- Y4Ir2Pd (R-3m): PET-OMat-S (machine-learned potential) V/N 23.1 Å³/atom